DFT results

| Crystal | Symmetry | Case | Theory | Result |
|---|---|---|---|---|
| ordered Ga₀.₅Al₀.₅ | R3̄m | Sn-on-Ga substitution, 6.25% Sn | PBE | cell parameter a 2.934 Å; c 14.36 Å; average nearest-neighbor distance at the 12-coordinate dopant site 3.007 Å; lattice volume change on a per-atom basis 1.207 % |
| ordered Mg₀.₅Zn₀.₅O | Pmc2₁ | Ga-on-Zn substitution, 25% Ga | r2SCAN | cell parameter a 3.284 Å; cell parameter along the b axis 5.635 Å; c 5.200 Å; average nearest-neighbor distance at the 4-coordinate dopant site 1.905 Å; lattice volume change on a per-atom basis 1.898 % |
| InCu₃O₂ | R3̄m | - | PBEsol | cell parameter a 5.733 Å; c 9.730 Å; crystal density 6.069 g/cc; mean nearest-neighbor separation 1.936 Å; separation of the closest pair of atoms 1.832 Å |
| Sn4S5Se3 | R3m | Al substituting for Sn (next to 3 S and 3 Se), 1 in 8 | r2SCAN | cell parameter a 7.433 Å; c 18.41 Å; average nearest-neighbor distance at the 6-coordinate dopant site 2.530 Å; lattice volume change on a per-atom basis -2.298 % |